DFT results

Within HSE06, Cu2 Pd1 Si1 (space group Fmmm) is found to have a computed VBM–CBM gap of 0.00 eV.